First-principles data

aluminum thiophosphate (AlPS4) [P-42c], sulfur-site fluorine, at the allowed chemical potentials that minimize its formation energy by r2SCAN+rVV10 with HSE06 band edges -> defect formation enthalpy with the Fermi energy at midgap 1.91 eV
Sr14Nb6O29 [P1], Sr vacancy, site 1a at 0.62 0.88 0.24, in the growth that favours it most by r2SCAN with HSE06 band edges (remark: The perfect crystal gains by a distortion that a defect or a carrier set off in another calculation, so it is probably unstable at 0 K, and these numbers are for the undistorted form) -> defect formation enthalpy with the Fermi energy at midgap -1.23 eV
ordered MgTe0.5Se0.5 [P3m1], selenium-site nitrogen, at the allowed chemical potentials that minimize its formation energy by r2SCAN+rVV10 with HSE06 band edges (remark: further charges may be stable) -> defect formation enthalpy with the Fermi energy at midgap 1.40 eV
TeSeO4 [Cc], tellurium-site aluminum, at the allowed chemical potentials that minimize its formation energy by r2SCAN with HSE06 band edges (remark: further charges may be stable) -> defect formation enthalpy with the Fermi energy at midgap 0.66 eV
2H-MoSe2 [P63/mmc], Se vacancy, in the growth that favours it most by r2SCAN+rVV10 with HSE06 band edges -> defect formation enthalpy with the Fermi energy at midgap 1.85 eV
CaHfTi2O7 [P-1], hydrogen at an interstitial site, at the allowed chemical potentials that minimize its formation energy by r2SCAN with HSE06 band edges (remark: further charges may be stable) -> defect formation enthalpy with the Fermi energy at midgap 0.33 eV
Cu2HgSiTeS3 [Cm], interstitial H, in the growth that favours it most by r2SCAN with HSE06 band edges -> defect formation enthalpy with the Fermi energy at midgap 1.36 eV
cadmium cyanamide (CdCN2) [R-3m], cadmium antisite on the nitrogen site, equilibrated with the crystal's decomposition phases by r2SCAN with HSE06 band edges (remark: further charges may be stable) -> defect formation enthalpy with the Fermi energy at midgap 4.38 eV
Mg6SeS5 [C2/m], selenium antisite on the sulfur site, Wyckoff site 4g, x = 0, y = 0.33, z = 0, growth conditions minimizing the defect's E_form by r2SCAN with HSE06 band edges -> defect formation enthalpy with the Fermi energy at midgap 0.03 eV
cerussite (PbCO3) [Pnma], Sr on Pb's site, in the growth that favours it most by r2SCAN with HSE06 band edges -> defect formation enthalpy with the Fermi energy at midgap 0.01 eV
Ag2InGaTe4 [I-4], In on Ag's site, site 2a at 0 0 0, in the growth that favours it most by r2SCAN+rVV10 with HSE06 band edges -> defect formation enthalpy with the Fermi energy at midgap 0.89 eV
ordered Cd0.25Zn0.75Se [P-43m], cadmium-site erbium, at the allowed chemical potentials that minimize its formation energy by r2SCAN with HSE06 band edges -> defect formation enthalpy with the Fermi energy at midgap 0.79 eV
Al2AsP [P-4m2], Sm on Al's site, in the growth that favours it most by r2SCAN with HSE06 band edges -> defect formation enthalpy with the Fermi energy at midgap 2.35 eV
La4Si2O7S3 [I4_1/amd], sulfur antisite on the silicon site, at the allowed chemical potentials that minimize its formation energy by r2SCAN with HSE06 band edges (remark: further charges may be stable) -> defect formation enthalpy with the Fermi energy at midgap 2.70 eV
InSiSe3 [P-31m], selenium-site arsenic, at the allowed chemical potentials that minimize its formation energy by r2SCAN+rVV10 with HSE06 band edges -> defect formation enthalpy with the Fermi energy at midgap 1.12 eV
Zn4V2O9 [P2_1], vacancy on the oxygen sublattice, Wyckoff position 2a at (0.01, 0.18, 0.08), chemical potentials most favourable to the defect by r2SCAN with HSE06 band edges (remark: further charges may be stable) -> defect formation enthalpy with the Fermi energy at midgap 0.27 eV
Y2O2Te [I4/mmm], interstitial Te, in the growth that favours it most by r2SCAN with HSE06 band edges (remark: further charges may be stable) -> defect formation enthalpy with the Fermi energy at midgap 1.91 eV
gallium(III) arsenide (GaAs), gallium-site copper, at the allowed chemical potentials that minimize its formation energy by r2SCAN with HSE06 band edges (remark: further charges may be stable) -> defect formation enthalpy with the Fermi energy at midgap 0.74 eV
Ge2TeSe [R3m], F on Se's site, in the growth that favours it most by r2SCAN+rVV10 with HSE06 band edges -> defect formation enthalpy with the Fermi energy at midgap 1.33 eV
yttrium sesquisulfide (Y2S3) [Pnma], yttrium-site calcium, Wyckoff position 4c at (0.19, 0.25, 0.5), growth conditions giving the defect its lowest formation energy by r2SCAN with HSE06 band edges (remark: further charges may be stable) -> defect formation enthalpy with the Fermi energy at midgap 0.74 eV
Ag2Zr(SeO3)2F2 [Cmce], interstitial oxygen, equilibrated with the crystal's decomposition phases by r2SCAN with HSE06 band edges (remark: further charges may be stable) -> defect formation enthalpy with the Fermi energy at midgap 1.60 eV
ordered Mg0.25Cd0.5Zn0.25Se [I-4], cadmium-site lithium, Wyckoff position 2c at (0, 0.5, 0.25), growth conditions giving the defect its lowest formation energy by r2SCAN+rVV10 with HSE06 band edges (remark: further charges may be stable) -> defect formation enthalpy with the Fermi energy at midgap 0.31 eV
ordered CdSn0.5Si0.5As2 [I-4], vacancy on the tin sublattice, at the allowed chemical potentials that minimize its formation energy by r2SCAN+rVV10 with HSE06 band edges (remark: further charges may be stable) -> defect formation enthalpy with the Fermi energy at midgap 2.02 eV
GST124 (GeSb2Te4) [R3m], germanium-site nickel, at the allowed chemical potentials that minimize its formation energy by r2SCAN+rVV10 with HSE06 band edges -> defect formation enthalpy with the Fermi energy at midgap 0.88 eV